Computed values

Task: estimate the TASK result for V_O with 2 added H near the a-SiO2/a-InGaZnO4 interface (0.7 Å into the amorphous InGaZnO4 from interface 2) (remark: one site in one model; the same calculation in HSE06 missed its lab check).
Answer: +2/0 trap level above the valence band edge of amorphous InGaZnO4 2.04 eV

Q: What does r2SCAN+rVV10 give for a surface Zr atom (bonded to 6 O, and to O of the adsorbate; 1.6 Å below the adsorbate-free surface's top heavy atom) beside the adsorbed product of the step OH* + MeSO3H → O3SMe* + H2O on hydroxylated monoclinic ZrO2(-111), with 4.5 bridging OH per nm² (coverage 0.75 per nm²) (remark: the product may have lower forms)?
A: The smallest bond length d(Zr–O) is 2.03 Å, the longest Zr–O bond length is 2.29 Å and the Zr(surface)-O(adsorbate) bond distance is 2.35 Å.

Q: What does HSE06 on r2SCAN geometries give for an O atom (bonded to 1 In, 1 Ga and 1 Zn; 3.34 Å from the defect) at an O vacancy (charge 0; the missing O was bonded to 1 In, 1 Ga and 2 Zn; nearest metals Ga at 1.5 Å, In at 1.9 Å, Zn at 2.2 Å, Zn at 2.5 Å and In at 3.5 Å) in InGaZnO4 (amorphous, quench rate = 270 K/ps) (remark: such values missed their lab check; a learned potential made the glass)?
A: The nuclear quadrupole coupling constant C_Q of ¹⁷O is 5.87 MHz.

Task: estimate the LC-ωPBE-D3(BJ)/SMD//B3LYP-D4 result for the aqueous reaction HF + SiH(OH)2(SiH3) → SiF(OH)2(SiH3) + H2 (undissociated molecules at 1 mol/L in pure water, no explicit solvent) (remark: checked against only a few measurements; the continuum hydrates HF too weakly).
Answer: change in Gibbs energy on reaction at 25 °C -121.4 kJ/mol

Q: What does HSE06 hybrid DFT give for near-interface O vacancy in HfO2/Si(001) (4.2 Å into the amorphous HfO2 from interface 2, the lower (001) face of Si against HfO2, at a site bonded to 3 Hf) (remark: one site in one model; one charge is only metastable; the defect moves or rebonds away from this site; not converged with the cell's size; a lower structure may be missing; this method missed its lab check; includes rebonding)?
A: The 1D configuration coordinate offset ΔQ, charge states +2/+1 is 16.5 amu^½ Å.

Task: estimate the HSE06 at r2SCAN's lattice result for a substitutional C dopant next to an interstitial C atom (C_Si–C_i) in diamond cubic Si (charge 0, D2d symmetry, local vibrational mode: the highest of 3, mainly a stretch of C-C) (remark: the ground state's spin is unsure).
Answer: ω_harm (64-site cell, 1 k-point) 1182 cm⁻¹

Q: What does ωB97M-V//ωB97X-D3(BJ) give for the WO(NH2)2 + O⁻ channel of DEA to gaseous WO2(NH2)2 (remark: not checked against measurements)?
A: The 0 K thermochemical limit for the reaction is 5.56 eV.

Task: estimate the HSE06 hybrid DFT result for Zn on Ga's site in alpha-Ga2O3 (R-3c) (charge -1).
Answer: separation between the zinc atom and each of its 3 nearest oxygen atoms 1.98 Å, stretching force constant between zinc and each of its 3 nearest oxygen atoms 5.7 eV/Å², zinc–oxygen separation for the 4th to 6th closest neighbouring oxygen atoms 2.22 Å and Zn–O stretching force constant for the 4th to 6th nearest O atoms 0.4 eV/Å²

Q: What does HSE06 on r2SCAN geometries give for an O atom (bonded to 4 In; 3.22 Å from the defect) at interstitial H (charge -1; as H on metal; nearest metals In at 1.8 Å, In at 2.6 Å, In at 2.7 Å, In at 3.0 Å and In at 3.1 Å) in amorphous oxide of In and Zn in the atomic ratio 5:1 (remark: such values missed their lab check; a learned potential made the glass; usually not the lowest form at this charge)?
A: The nuclear quadrupole coupling constant C_Q of ¹⁷O is 2.31 MHz.

Q: What does rev-vdW-DF2//r2SCAN+rVV10 give for the reaction MoO2Cl2 → MoO2Cl* + Cl* (dissociative adsorption) on adsorbate-free Ag(111) (1.15 nm² cell) (remark: not checked against measurements)?
A: The precursor-state adsorption energy before reaction (negative = bound) is -0.49 eV and the E_rxn (product vs. separated reactants) is -0.48 eV.

Task: estimate the r2SCAN meta-GGA result for an interstitial vanadium atom in zinc-blende Si0.5Ge0.5 (F-43m, No. 216) (an ordered alloy, net spin 2 μB at charge +1 and 1 μB at charge 0, in a metastable form at charge +1) (remark: the spin is unsure).
Answer: mass-weighted lattice relaxation ΔQ between the +1 and 0 charge states 1.53 amu^½ Å and largest shift in atomic position between the relaxed +1 and 0 charge states 0.08 Å

Q: What does r2SCAN on HSE06 geometries give for La substituting for Hf (La_Hf) in m-HfO2 (charge 0, spin 1/2, about C1 symmetry, nucleus: Hf with 7 O at 2.00 to 2.30 Å, 2.1 Å from the atom with the most spin) (remark: the isotropic part lacks core polarization)?
A: The A_iso(¹⁷⁷Hf) is -19.8 MHz and the axial hyperfine constant b of hafnium-177 with A∥ = a + 2b is -1.07 MHz.

Q: What does transition-state theory on HSE06-D3(BJ)//r2SCAN+rVV10 give for the reaction O-H* + Hf(OtBu)4 → O-Hf(OtBu)3* + tBuOH (Hf(OtBu)4 = tetrakis(tert-butoxo)hafnium) on amorphous Ta2O5 with 4.7 OH/nm² (1.27 nm² cell, gas at 10 Pa) (remark: not checked against measurements; one patch of a glass that a learned potential made; the slab has a lower form)?
A: The Arrhenius activation energy of the gaseous product's desorption step, 250 °C is 0.79 eV and the log10 of the desorption rate constant of the gaseous product in s⁻¹ at 250 °C is 11.5.

Task: estimate the RPBE//rev-vdW-DF2 result for the HCO–ScSi(010) adsorption system (scandium/silicon surface termination, Miller indices in the c < a < b setting) (remark: the same calculation in rev-vdW-DF2 missed its lab check; the program warned about an electronic state).
Answer: ΔE_f (vs. CH4(g), H2O(g), H2(g)) 1.37 eV

Task: estimate the CCSD(T)//ωB97X-D3(BJ) result for the electron-impact fragmentation of AlF(NH2)2 gas into the cation Al(NH2)2⁺ and the atomic anion F⁻ (remark: not checked against measurements).
Answer: 0 K thermochemical limit for the reaction 10.22 eV

Task: estimate the r2SCAN + Boltzmann transport with a constant mean free path result for orthorhombic MoHfSi (Pnma, No. 62) (r2SCAN structure, axes b < a < c) (remark: this method missed its lab check; a component's sign depends on the scattering that is assumed; the bands' parts of the mean Hall coefficient nearly cancel, so unequal scattering could change even its sign).
Answer: ordinary Hall effect (OHE) coefficient in a weak a-axis magnetic field at 295 K (negative for electrons) 1.39 ×10⁻¹⁰ m³/C, ordinary R_H (B ∥ b, B → 0, 295 K) -4.72 ×10⁻¹⁰ m³/C, low-field ordinary Hall coefficient R_H at 295 K for B ∥ c 0.353 ×10⁻¹⁰ m³/C and low-field ordinary Hall constant at 295 K, averaged over field directions (positive if hole-like) -0.992 ×10⁻¹⁰ m³/C

Q: What does transition-state theory on ωB97M(2)//PBE0-D3(BJ) give for the gas-phase reaction P(NHMe)3 → PH(NHMe)2 + HN=CH2 (remark: not checked against measurements)?
A: The log10[k∞(200 °C)/s⁻¹] is -18.3, the log10[k∞(300 °C)/s⁻¹] is -12.8 and the log10[k∞(400 °C)/s⁻¹] is -8.9.

Q: What does HSE06 hybrid DFT give for La+P co-substituted Hf0.5Zr0.5O2 with the tetragonal P42/nmc structure (cation-site fractions: 6.25% La, 6.25% P) (stress-free, one quasi-random Hf14Zr14La2P2O64 cell) (remark: the same calculation in r2SCAN+rVV10 missed its lab check; the tetragonal cell is distorted, and is tetragonal only on average; the cell is held, and may deform if free)?
A: The one third of the trace of the static dielectric tensor at fixed strain is 49.8, the lowest principal static dielectric constant at constant strain is 25.6, the median principal value of the static relative permittivity tensor, constant strain is 43.7 and the highest principal static k value at fixed strain is 80.0.

Task: estimate the r2SCAN + harmonic transition-state theory result for O vacancy near the amorphous HfO2/amorphous InGaZnO4 interface (0.7 Å into the amorphous HfO2 from interface 2, total charge 0, reaction: the O vacancy + H2 → 2 H on its cations) (remark: one path at one site in one model; a lower spin state wasn't relaxed; only H's modes are counted; no tunnelling; not checked against measurements).
Answer: KIE (k_H/k_D) of the reverse reaction at 125 °C 3.2 and KIE (k_H/k_D) of the reverse reaction at 400 °C 2.0

Task: estimate the scalar-relativistic r2SCAN result for a two-atom system of uncharged Hf and Pt in free space (lowest electronic state found, spin-unrestricted).
Answer: ⟨S**2⟩ at r = 1.6 Å 0.53, ⟨S**2⟩ at r = 1.8 Å 0.53 and ⟨S**2⟩ at r = 2 Å 0.58

Task: estimate the optB88-vdW//rev-vdW-DF2 result for the reaction CCCO* → C2* + CO* on Ru(10-15) (remark: not checked against measurements).
Answer: reaction energy relative to isolated adsorbed species, without coadsorbate interactions -0.93 eV

Task: estimate the r2SCAN + Boltzmann transport with electron-phonon scattering result for cubic AlScAg2 (Fm-3m, No. 225) (remark: this method missed its lab check on Hall coefficients for a constant mean free path).
Answer: initial slope dρ_H/dB of the ordinary Hall resistivity at 295 K (negative if electron-like) 0.662 ×10⁻¹⁰ m³/C and phonon-limited Hall mobility μ_H at 295 K 3.8 cm²/(V s)

Q: What does PBE0-D3(BJ)//ωB97X-D3(BJ) give for the gas-phase electron-impact dissociative ionization e + GeHBr → GeH⁺ + Br + 2e (remark: not checked against measurements)?
A: The 0 K thermochemical limit for the reaction is 11.34 eV.

Task: estimate the HSE06 hybrid DFT result for wurtzite Al0.75Sc0.25N with Y on 8.33% of the cation sites (stress-free, one quasi-random Al32Sc12Y4N48 cell, single domain) (remark: the same calculation in r2SCAN+rVV10 missed its lab check).
Answer: d33 piezoelectric coefficient 19.3 pm/V, d31 piezoelectric coefficient -7.2 pm/V, d15 piezoelectric coefficient -3.0 pm/V and substrate-clamped piezoelectric response d33,f along c 10.86 pm/V

Task: estimate the optB88-vdW//r2SCAN+rVV10 result for the reaction RuO4 → RuO4* (between the inhibitors) at a full inhibitor layer of acetylacetone (enol) (bound by Hacac → C5H7O2* + ½ H2; 3.4 per nm²) on clean TiN (100) facet (1.78 nm² cell) (remark: not checked against measurements; other bonds change too).
Answer: adsorbed-product state energy with respect to the isolated reactants -2.87 eV

Task: estimate the GGA-PBEsol result for the head-to-tail 90° (011) wall in oIII-phase (Pca21) Hf0.75Zr0.25O2 (a twin that exchanges b and c, by the operation (a,c,b), cations ordered with one Zr in each 12-atom cell) (remark: not checked against measurements).
Answer: γ_DW 316.7 mJ/m², E_m of the whole wall for one step, with O retained in its cation tetrahedron 15.8 mJ/m² and polarization change across the domain wall, O staying in its cation tetrahedron 77.1 μC cm⁻²

Q: What does r2SCAN-D4//ωB97X-D3(BJ) give for dissociative electron ionisation of isolated OAc (products: CO2, CH3⁺, 2 e⁻) (parent molecule: the neutral radical of the acetato ligand) (remark: not checked against measurements)?
A: The 0 K thermochemical limit for the reaction is 9.68 eV.

Q: What does r2SCAN on r2SCAN+rVV10 geometries give for an O atom (bonded to Mo) of intact adsorbed MoO2Cl2 on adsorbate-free Cu(111) (coverage 1.14 per nm²) (remark: partly dissociated, with a bond stretched by over 18%; at best metastable, as a reacted form is lower)?
A: The Bader atomic charge q(O) in the electronic ground state is -0.78 e, the final-state Bader charge of O, including the core-hole charge is -0.58 e and the ΔN_Bader of the adsorbate (core-hole state minus ground state, overestimates charge transfer) is 0.92.

Task: estimate the scalar-relativistic CCSD(T) result for an isolated pair of neutral Na and Cs atoms (lowest electronic state found, relative to the separate atoms) (remark: not checked against measurements).
Answer: interaction energy ΔE_int at 3.25 Å -0.416 eV

Task: estimate the r2SCAN meta-GGA result for O substituting for C (O_C) in 4H-SiC (P63mc, No. 186) (in its lowest form at each charge) (remark: its two charges lie on unlike sites or axes; not checked against measurements).
Answer: (+1/0) thermodynamic transition level above the valence band edge 1.95 eV, pressure coefficient of the (+1/0) transition level relative to the valence band maximum 9 meV/GPa and pressure coefficient of the (+1/0) transition level relative to the conduction band, as depth below the CBM -7 meV/GPa

Task: estimate the harmonic transition-state theory on optB88-vdW//rev-vdW-DF2 result for the reaction Ir(acac)3* → Ir(CH3C(O)CC(CH3)O)(acac)2* + H* on Ir(111) precovered with 3.7 NH per nm² (1.61 nm² cell, acac: acetylacetonate) (remark: the same calculation in rev-vdW-DF2 missed its lab check on clean surfaces' barriers; the layer rearranges into a higher form than its reference, and a lower one may exist; the search may have missed a lower arrangement of the layer; may be too fast, as any rise to the separated fragments isn't counted).
Answer: log10 of the rate constant of the forward reaction in s⁻¹ at 200 °C 1.9, log10 of the rate constant of the forward reaction in s⁻¹ at 300 °C 3.2 and log10 of the rate constant of the forward reaction in s⁻¹ at 400 °C 4.2

Q: What does r2SCAN+rVV10 give for polar orthorhombic HfO2 (space group 29) with a cation-site Si fraction of 6.25% ((001) film at +1% biaxial strain, one quasi-random Hf30Si2O64 cell, single domain, axis 1 the long one and 3 along the polarization as counted from fluorite) (remark: not checked against measurements; the polar phase is strongly distorted)?
A: The C44 is 83 GPa, the C55 is 42 GPa and the C66 is 85 GPa.